DFT results

With r2SCAN, we obtain for monoclinic Ba$_{4}$SbBr$_{5}$ (C2/m) a cell volume per atom of 40.8 Å3/atom.
With r²SCAN+rVV10, we obtain for an isolated sheet of triclinic NbSe$_{2}$IBr (P-1) (1-layer) an energy of cleavage of 0.25 J m⁻².
With r2SCAN, we obtain for monoclinic K$_{2}$PdCdHgCl$_{8}$ (Cm) a heat of formation of -1.33 eV/atom.
Calculations on cubic Ni$_{8}$N (Fm-3m) with PBEsol yield a lowest Γ-point phonon frequency excluding acoustic modes (imaginary reported as negative) of 114.8 cm^-1.
Calculations on an Au dopant on a Pd site in tetragonal Ta$_{3}$Pd$_{2}$ (I4/mmm) (Au doping level: 5.56%) with r2SCAN yield an electronic density of states near the Fermi level (within about 0.4 eV) of 0.675 states/eV per atom.
Calculations on Pb substituting for Cr in Ca2CrTaO6 (C2/m) (1 in 4) with N12 (remark: not the ground state; doubtful: the moment doesn't fit the electron count, so bands are partly filled on this k-mesh) yield a total spin moment per cell of 9.108 μ_B and a highest spin magnetic moment among all atomic sites of 2.692 μ_B.
With HSE06, we obtain for a (100)-oriented tetragonal ordered Hf$_{0.5}$Zr$_{0.5}$TiAs surface (I4mm) (3.7-Å-thick slab) an electronic density of states near the Fermi level (within about 0.2 eV) of 0.921 states/eV per atom.
Calculations on a bismuth-for-germanium substitution in monoclinic Li2ZnGeS4 (Pc) (1 out of 4) with LDA (remark: doubtful: it includes the strain energy of another functional's geometry) yield an energy of substitution of 1.85 eV.
With PBEsol, we obtain for orthorhombic Mo$_{2}$CoNi$_{2}$Si$_{4}$ (Imm2) a v$_{t}$ (polycrystal) of 3.261 km/s and a Debye temperature Θ$_{D}$ from the average sound velocity of 455.4 K.
Calculations on a (11-20)-oriented rhombohedral ordered Sn$_{0.25}$Ge$_{0.75}$S$_{0.5}$Se$_{0.5}$ surface (R3m) (7.8-Å-thick slab) with LDA yield an electron affinity of 4.15 eV.
Calculations on a (010)-oriented monoclinic CsAsH$_{2}$ surface (Cm) (14.8-Å-thick slab) with r2SCAN yield an electron affinity of 1.31 eV.
With BEEF-vdW, we obtain for triclinic MgAu$_{8}$Al$_{2}$ (P-1) an electronic density of states near the Fermi level (within about 0.4 eV) of 0.242 states/eV per atom.